First-principles data

At the r2SCAN+rVV10 level, amorphous Ta73Hf19La8 oxide (remark: a learned potential made the glass) shows a minimum thermal conductivity κ_min at 300 K from the Cahill model of 0.72 W/m·K, a glass-limit thermal conductivity from Cahill's formula for T ≫ ΘD of 0.77 W/m·K, a longitudinal sound velocity of 3.83 km/s and a vT of 2.07 km/s.
At the r2SCAN+rVV10 level, amorphous Hf18Ti7Te75 oxide (remark: a learned potential made the glass) shows a minimum thermal conductivity κ_min at 300 K from the Cahill model of 0.63 W/m·K, a glass-limit thermal conductivity from Cahill's formula for T ≫ ΘD of 0.66 W/m·K, a longitudinal sound velocity of 3.38 km/s and a vT of 1.97 km/s.
According to r2SCAN+rVV10, non-crystalline Si0.56La0.3Mg0.08K0.06O1.68 (remark: a learned potential made the glass) has a minimum thermal conductivity κ_min at 300 K from the Cahill model of 0.87 W/m·K, a glass-limit thermal conductivity from Cahill's formula for T ≫ ΘD of 0.96 W/m·K, a longitudinal sound velocity of 4.89 km/s and a vT of 2.68 km/s.
According to r2SCAN+rVV10, non-crystalline SiBOxNy (Si:B = 94:6, O:N = 18:82) (remark: a learned potential made the glass) has a minimum thermal conductivity κ_min at 300 K from the Cahill model of 1.6 W/m·K, a glass-limit thermal conductivity from Cahill's formula for T ≫ ΘD of 2.3 W/m·K, a longitudinal sound velocity of 9.58 km/s and a vT of 5.52 km/s.